Calculated properties

single C atom adsorbed on the bcc W(100) surface in each periodic cell, surface unit cell of area 161 Å² / PBEsol + Boltzmann transport (remark: the same calculation in r2SCAN missed its lab check; the bare face reconstructs in this cell) / 1 − p, with p the Fuchs specularity parameter (0 for specular reflection): 0.667 / dρ/d(1/t) per surface in the thick-film limit: 11.54 μΩ cm nm / diffuse surface scattering cross section per defect: 30.1 Å² / ρt (defective) − ρt (clean), scaled to an areal defect density of 1 nm⁻²: 5.20 μΩ cm nm
SiH3(NMe2) adsorbed on bare wurtzite ZnO(10-10), adsorbed without dissociation, 0.75/nm² / r2SCAN+rVV10 (remark: not checked against measurements; at best metastable, as a reacted form is lower in r2SCAN+rVV10) / adsorption energy E_ads (negative = exothermic): -1.52 eV
decomposition of surface-bound Ru(C2H4)Cl(CO)3 to surface-bound RuCl(CO)3 and C2H4 on aluminum-terminated RuAl(100) / rev-vdW-DF2 (remark: further bonds break past the saddle) / r(Ru···C) of the scissile bond in the transition structure: 3.22 Å / modulus of the imaginary harmonic frequency of the transition structure on a rigid slab: 99 cm⁻¹ / transition-state net Bader charge of the adsorbate: -3.15 e / zero-point energy correction to the forward activation energy: -0.11 eV
bare Si0.5Ge0.5(100), with buckled dimers (p(2×2)), methylsilane adsorbed, 1.22 nm² cell / r2SCAN+rVV10 (remark: not checked against measurements; one random arrangement of the alloy) / molecular E_ads, negative for exothermic adsorption: -0.61 eV
a-InGaZnO4 at a low density of 5.53 g/cm³, Zn atom (neighbours O at 1.87, 1.95 and 2.19 Å; H at 1.69 Å; nearest metal Ga at 2.91 Å; 1.69 Å from the defect) at an O vacancy holding one H (charge -1; as H on metal; the missing O was bonded to 1 Ga and 3 Zn; nearest metals Zn at 2.0 Å, Ga at 2.2 Å, Zn at 2.5 Å, Zn at 2.5 Å and Zn at 2.7 Å) / DFT-r2SCAN (remark: such values missed their lab check; a learned potential made the glass; it may ionize in a larger cell; metals trap two of the electrons, and in HSE06 such forms are almost never as stable as charge +1) / nuclear quadrupole coupling constant C_Q of ⁶⁷Zn: 23.1 MHz / quadrupolar asymmetry: 0.62
gaseous PtCl3⁻, singlet, anion of: platinum trichloride / ωB97X-D3(BJ) / charge on the Pt atom from Hirshfeld population analysis (HPA): 0.16 e / lowest Hirshfeld (stockholder) charge at any one chlorine centre: -0.43 e / most positive Hirshfeld charge on a single Cl atom: -0.31 e
LaNiGa2 (Cmmm), r2SCAN structure, axes a < c < b / LAK / Sharvin conductance per unit area through the (111) plane: 0.649 ×10¹⁵ S/m²
beta-trisilicon tetranitride (P6_3/m), Sb_N, charge -3, spin 1/2, on the N site with 3 Si at a mean 1.74 Å, about C1 symmetry, nucleus: N with 3 Si at 1.75 to 1.82 Å, 2.75 Å from the atom with the most spin / DFT-HSE06 (remark: this charge is never the stable one) / ¹⁴N HFC principal value A_ii (lowest in magnitude): 20.7 MHz / ¹⁴N A-tensor eigenvalue of intermediate magnitude: 20.7 MHz / largest-magnitude principal value of the ¹⁴N hyperfine tensor: 33.1 MHz / core-polarization contribution to the ¹⁴N isotropic hyperfine coupling constant: -3.84 MHz
amorphous SiO2 surface with OH at an areal density of 4.1 nm⁻², C atom (in a molecule with no bond to the surface; bonded to 2 H and 2 C; one of 2 alike) of intact adsorbed trimethyl(pyrrolidino)silane, at a coverage of 0.69/nm² / r2SCAN ΔSCF on r2SCAN+rVV10 geometries (remark: its lab check passed, but had no case like this; one small patch, and a learned potential made the glass; the surface is metastable, as it has a lower form; at best metastable, as a reacted form is lower) / C 1s core-level binding energy (CLBE, from the surface's pre-adsorption vacuum level, aligned to one measured peak): 290.14 eV
dissociative electron attachment to gas-phase SiH2Br yielding SiHBr⁻ + H / CCSD(T)//ωB97X-D3(BJ) (remark: not checked against measurements) / thermochemical threshold at 0 K: 1.19 eV
HfZrO4 (hafnium zirconate) (Pc), V_Zr, spin state with total moment 1 μB for defect charge -1 and 0 μB for defect charge -2 / DFT-HSE06 (remark: the carrier changes its orbital on the way; the host also self-traps holes; from an extrapolated curve; such barriers missed their lab check, and real ones can be far lower) / classical barrier to hole trapping by the defect in charge state -2, from configuration-coordinate curves: 0.02 eV
decomposition of adsorbed Rh(C2H4)2 to adsorbed Rh(C2H4) and adsorbed C2H4 on the Rh(211) surface / RPBE//rev-vdW-DF2 (remark: this method puts whole depositions too far uphill; a pose with a barely broken bond is lower) / reaction energy relative to isolated adsorbed species, without coadsorbate interactions: -0.60 eV
Mo2N (dimolybdenum nitride) (I4_1/amd), randomly placed Al atoms on Mo sites, Mo-site fraction 9%, overall site fraction 6.2/100 / DFT-PBEsol (remark: the perfect host distorts too; even the perfect host changes shape in PBEsol, so it may not keep this structure) / minimum Al–Al nearest-neighbor distance: 2.82 Å / shortest Al–N distance: 1.95 Å / shortest Al–Mo distance: 2.66 Å / minimum N–N nearest-neighbor distance: 2.72 Å / shortest N–Mo distance: 2.05 Å / minimum Mo–Mo nearest-neighbor distance: 2.60 Å
gas-phase dissociation Sc(MeCp)3 → Sc(MeCp)2 + MeCp / B2GP-PLYP-D3(BJ)//ωB97X-D3(BJ) (remark: not checked against measurements) / BDE(0 K): 3.31 eV
Nb_B defect in a freestanding h-BN monolayer / DFT-HSE06 / preferred charge state when the Fermi level lies at the middle of the band gap: 0.00 e / most positive stable charge state: 1 e / most negative thermodynamically stable charge: -1 e
amorphous In-Zn oxide (In:Zn = 1:5), metal atom (of those within 4 Å) whose 1s level changes most at an O vacancy (charge +2) / LAK on r2SCAN geometries (remark: such values missed their lab check; a learned potential made the glass; some sites include a lasting rearrangement of the glass) / mean absolute ⁶⁷Zn quadrupolar coupling constant C_Q over 7 sites where that atom is Zn: 41.3 MHz / lowest absolute value of C_Q(⁶⁷Zn) across 7 Zn-occupied sites: 12.2 MHz / upper end of the range of ⁶⁷Zn C_Q magnitudes across 7 sites occupied by zinc: 59.7 MHz / ⁶⁷Zn NQCC (C_Q) magnitude scatter (1σ, N = 7 Zn sites): 20.0 MHz
Al (Fm-3m), free-standing 1.15 nm thick (111) film, 5 atomic layers, with 7.3 H atoms/nm² adsorbed in an ordered layer on the top face / DFT-r2SCAN (remark: the adsorbed layer is unstable against desorbing as molecules) / relaxed d_1,2 (top layer = 1): 2.288 Å / relaxed d_2,3 (top layer = 1): 2.334 Å / relaxed d_3,4 (top layer = 1): 2.315 Å
the gas-phase ion-pair formation e⁻ + ZnCl2(NH3) → ZnCl(NH3)⁺ + Cl⁻ + e⁻ / PBE0-D3(BJ)//ωB97X-D3(BJ) (remark: not checked against measurements) / thermochemical threshold at 0 K: 7.19 eV
bare TiN(100), ordered monolayer of the thiol C4H10S (R-SH → RS* + ½ H2, R = butyl), 3.74 molecules per nm², 1 per cell / BEEF-vdW on rev-vdW-DF2 geometries (remark: this kind of calculation missed its lab check; such changes were mostly too negative) / work function difference (coated minus uncoated): 0.98 eV
an extra Mo atom in hydrogenated amorphous silicon, with 10% H, charge +2, Fermi level at mid-gap, mean over cells' lowest sites / HSE06 on r2SCAN geometries (remark: not checked against measurements; a learned potential made the glass; charge or spin leaves the guest in some cells; the glass settled further in some cells) / dissolution energy with respect to a free Mo atom: -4.18 eV
adlayer of tmeda on Si-terminated NiSi2(111), 1.15 nm² cell, tmeda: tetramethylethylenediamine / r2SCAN+rVV10//rev-vdW-DF2 (remark: not checked against measurements) / average adsorption energy per adsorbate at a coverage of 0.9 nm⁻² (negative if bound): -1.73 eV / average adsorption energy per adsorbate at a coverage of 2.6 nm⁻² (negative if bound): -1.39 eV
SiH4 on Si(111) whose top Si atoms each carry one Cl, adsorbed without dissociation, 0.87/nm² / RPA@PBEsol//r2SCAN+rVV10 (remark: not checked against measurements) / adsorption energy E_ads (negative = exothermic): -0.11 eV
initially bare monoclinic ZrO2(-111), after adsorbing 10.5 HBr per nm², 1.33 nm² cell / r2SCAN+rVV10 (remark: a rebuilt layer, which a real surface needn't reach; from a provisional projection) / avg. ICOHP (O–Zr back bonds, intact), before modification, surface O binding 1 added H: -4.38 eV / ⟨ICOHP⟩ of intact O–Zr backbonds, after modification, surface O with 1 added H: -4.32 eV
single Mo adatom on Ta(110) with Pd in a quarter of its top layer / r2SCAN+rVV10 (remark: not checked against measurements; the added element's arrangement is assumed) / ΔE_hop, easy direction: 1.161 eV / adatom–surface atom exchange barrier, E_ex: 1.078 eV